Computed values

| formula | space group | case | functional | result |
|---|---|---|---|---|
| Pd₂B | Pnnm | Zn(Pd) defect, site fraction 1/16 | DFT (PBEsol) | substitution energy 1.1 eV |
| BSe | P3̄m1 | 2D sheet, thickness of 3 layers | EV93 | electron affinity 2.3 eV |
| La₂Au₄GaGe₃ | C222 | As(Ge) defect (4-fold site), site fraction 1/9 | DFT (PBEsol) | substitution energy 0.1 eV |
| ordered ZnS₀.₂₅Se₀.₇₅ | Cm | V(Se)⁰ defect (site 3 of 3), 32 atoms/cell | evGW0@r2SCAN | calculated widest gap near the Fermi level 3.126 eV; calculated gap between filled and empty levels 3.126 eV |